First-principles data

Formula & Space group & Case & Functional & Result \\
\hline
GeSi & F$\bar{4}$3m, No. 216 & silicon recoil atom, primary knock-on atom with 4 bonds to Ge, directed along [-1 -0.72 0.65], 11° from head-on with a bonded neighbor, aimed 0.5 Å wide of the Ge atom 2.4 Å ahead, 144-atom system at 0 K & r²SCAN molecular dynamics & greatest distance of the primary recoil atom from its original site for an initial kinetic energy of 6.91 eV 0.82 Å; greatest distance of the primary recoil atom from its original site for an initial kinetic energy of 8.29 eV 0.97 Å; greatest distance of the primary recoil atom from its original site for an initial kinetic energy of 9.95 eV 1.10 Å; greatest distance of the primary recoil atom from its original site for an initial kinetic energy of 11.9 eV 1.21 Å; greatest distance of the primary recoil atom from its original site for an initial kinetic energy of 14.3 eV 1.27 Å; greatest distance of the primary recoil atom from its original site for an initial kinetic energy of 17.2 eV 1.99 Å \\
aluminum oxide Al$_{2}$O$_{3}$ & - & oxygen recoil atom, corundum, PKA CN = 4 (Al), N = 190 atoms, T = 0 K, impulse ~3° off [0001] and 49° off a PKA→ligand vector, impact parameter b = 0.3 Å for the O atom 4.3 Å ahead & r²SCAN molecular dynamics & greatest distance of the primary recoil atom from its original site for an initial kinetic energy of 32.6 eV 3.83 Å; greatest distance of the primary recoil atom from its original site for an initial kinetic energy of 35.7 eV 4.33 Å \\
Ge & Fd$\bar{3}$m, No. 227 & germanium recoil atom, PKA bonded to 4 Ge, 144-atom supercell, T = 0 K, recoil about 3° off [110] and 37° from the direction to a bonded neighbor, impact parameter 0.2 Å with the Ge atom 4.0 Å ahead & r²SCAN molecular dynamics & greatest distance of the primary recoil atom from its original site for an initial kinetic energy of 20.6 eV 5.51 Å; greatest distance of the primary recoil atom from its original site for an initial kinetic energy of 24.8 eV 5.67 Å; greatest distance of the primary recoil atom from its original site for an initial kinetic energy of 29.7 eV 6.11 Å; greatest distance of the primary recoil atom from its original site for an initial kinetic energy of 32.6 eV 7.46 Å; greatest distance of the primary recoil atom from its original site for an initial kinetic energy of 35.7 eV 7.82 Å \\
aluminum nitride AlN & P6$_{3}$mc, No. 186 & nitrogen recoil atom, wurtzite, PKA bonded to 4 Al, 192-atom supercell at 0 K, recoil direction [0.19 0.81 -1 0.17], 14° from the direction to a bonded neighbor, impact parameter 0.4 Å with the Al atom 1.8 Å ahead & r²SCAN molecular dynamics & greatest distance of the primary recoil atom from its original site for an initial kinetic energy of 11.9 eV 0.78 Å; greatest distance of the primary recoil atom from its original site for an initial kinetic energy of 14.3 eV 0.83 Å; greatest distance of the primary recoil atom from its original site for an initial kinetic energy of 17.2 eV 0.84 Å; greatest distance of the primary recoil atom from its original site for an initial kinetic energy of 20.6 eV 1.00 Å; greatest distance of the primary recoil atom from its original site for an initial kinetic energy of 24.8 eV 1.26 Å; greatest distance of the primary recoil atom from its original site for an initial kinetic energy of 29.7 eV 1.62 Å \\
hafnium oxide HfO$_{2}$ & - & oxygen recoil atom, monoclinic baddeleyite structure, axes a < b < c, β = 99°, bonded to 3 Hf, 192-atom cell at 0 K, kicked about 3° off the line of one of its bonds, away from that neighbour, 33° from pointing at a bonded neighbour, 112° from the c axis, on a line that passes 1.0 Å from the O atom 2.3 Å ahead & r²SCAN molecular dynamics & greatest distance of the primary recoil atom from its original site for an initial kinetic energy of 11.9 eV 1.13 Å; greatest distance of the primary recoil atom from its original site for an initial kinetic energy of 17.2 eV 1.23 Å; greatest distance of the primary recoil atom from its original site for an initial kinetic energy of 24.8 eV 2.04 Å; greatest distance of the primary recoil atom from its original site for an initial kinetic energy of 27.1 eV 2.63 Å; greatest distance of the primary recoil atom from its original site for an initial kinetic energy of 29.7 eV 4.16 Å \\
Si & Fd$\bar{3}$m, No. 227 & silicon recoil atom, primary knock-on atom with 4 bonds to Si, directed along [-0.17 -0.23 1], 39° from head-on with a bonded neighbor, aimed 1.5 Å wide of the Si atom 1.8 Å ahead, 144-atom system at 0 K & r²SCAN molecular dynamics & greatest distance of the primary recoil atom from its original site for an initial kinetic energy of 6.91 eV 1.28 Å; greatest distance of the primary recoil atom from its original site for an initial kinetic energy of 9.95 eV 2.30 Å; greatest distance of the primary recoil atom from its original site for an initial kinetic energy of 11.9 eV 3.01 Å; greatest distance of the primary recoil atom from its original site for an initial kinetic energy of 14.3 eV 3.39 Å; greatest distance of the primary recoil atom from its original site for an initial kinetic energy of 17.2 eV 3.68 Å; greatest distance of the primary recoil atom from its original site for an initial kinetic energy of 18.8 eV 4.07 Å \\
gallium arsenide GaAs & F$\bar{4}$3m, No. 216 & arsenic recoil atom, PKA bonded to 4 Ga, 144-atom supercell, 0 K, recoil along [0.75 0.4 1], 54° from the direction to a bonded neighbor, impact parameter 1.3 Å relative to the As atom 3.8 Å ahead & r²SCAN molecular dynamics & greatest distance of the primary recoil atom from its original site for an initial kinetic energy of 6.91 eV 2.09 Å; greatest distance of the primary recoil atom from its original site for an initial kinetic energy of 8.29 eV 2.33 Å; greatest distance of the primary recoil atom from its original site for an initial kinetic energy of 9.95 eV 2.65 Å; greatest distance of the primary recoil atom from its original site for an initial kinetic energy of 11.9 eV 3.49 Å; greatest distance of the primary recoil atom from its original site for an initial kinetic energy of 13.1 eV 4.08 Å; greatest distance of the primary recoil atom from its original site for an initial kinetic energy of 14.3 eV 5.11 Å \\
CSi & F$\bar{4}$3m, No. 216 & carbon recoil atom, PKA bonded to 4 Si, 184-atom supercell, T = 0 K, recoil about 3° off [$\bar{1}$$\bar{1}$$\bar{1}$] and 3° from the direction to a bonded neighbor, impact parameter 0.1 Å with the Si atom 1.9 Å ahead & r²SCAN molecular dynamics & greatest distance of the primary recoil atom from its original site for an initial kinetic energy of 11.9 eV 1.04 Å; greatest distance of the primary recoil atom from its original site for an initial kinetic energy of 14.3 eV 1.15 Å; greatest distance of the primary recoil atom from its original site for an initial kinetic energy of 17.2 eV 1.26 Å; greatest distance of the primary recoil atom from its original site for an initial kinetic energy of 20.6 eV 1.37 Å; greatest distance of the primary recoil atom from its original site for an initial kinetic energy of 24.8 eV 1.49 Å; greatest distance of the primary recoil atom from its original site for an initial kinetic energy of 29.7 eV 1.61 Å \\